Computed values

- m-zirconia, substitutional Mg on the Zr site neighboring a H interstitial defect, charge 0, spin 1/2, about C1 symmetry, nucleus: Zr with 7 O at 2.08 to 2.19 Å, 2.08 Å from the atom with the most spin: HSE06 (remark: this charge is never the stable one; the isotropic part is numerically unsure by about 3 MHz; the isotropic part lacks core polarization) isotropic ⁹¹Zr hyperfine coupling a 13.5 MHz
- ordered Hf0.5Zr0.5O2 [Pc], substitutional C on the O site neighboring substitutional W on the Hf site, polar orthorhombic phase, Hf and Zr in alternate (001) planes, charge +1, spin 1/2, on the O site with 2 Hf and 1 Zr at a mean 2.11 Å, about C1 symmetry, nucleus: Zr with 6 O at 2.03 to 2.26 Å and 1 C at 2.36 Å, 2.36 Å from the atom with the most spin: r2SCAN on HSE06 geometries (remark: hardly checked against measurements for such a metal; this charge is never the stable one; the isotropic part is numerically unsure by about 3 MHz; the isotropic part lacks core polarization; in a test radical the isotropic part was over 25% off the all-electron value) isotropic ⁹¹Zr hyperfine coupling a 5.50 MHz